First-principles data

Lu4C3 (Pm-3m) by r2SCAN -> energy of formation -0.37 eV per atom
Li8Ga3 (R-3m) by PBE -> energy of formation -0.24 eV per atom
AgGaGeSe4 (I-4) by r2SCAN+rVV10 -> energy of formation -0.44 eV per atom
MnI2·2H2O (Pmmm) by r2SCAN+rVV10 -> energy of formation -0.84 eV per atom [lab value: MnI2(H2O)2 (phase not stated): formation enthalpy -201.4 kcal/mol (298 K)]
EuFe2Si2 (I4/mmm) by r2SCAN -> energy of formation -0.38 eV per atom
iodine oxytrifluoride (P2_12_12_1) by HSE06+D3 -> energy of formation -1.20 eV per atom
alpha-lithium pentaferrite by r2SCAN+U -> energy of formation -1.79 eV per atom
CaIr2Zn2 (P4/nmm) by r2SCAN -> energy of formation -0.24 eV per atom
Ba2US6 (P4_2/nmc) by PBE -> energy of formation -1.48 eV per atom
BaAgSb2 (P4/nmm) by r2SCAN -> energy of formation -0.62 eV per atom
HgAuI3 (Cc), spin-restricted by r2SCAN+rVV10 -> energy of formation -0.16 eV per atom
β-BaZn2As2 (I4/mmm) by HSEsol -> energy of formation -0.80 eV per atom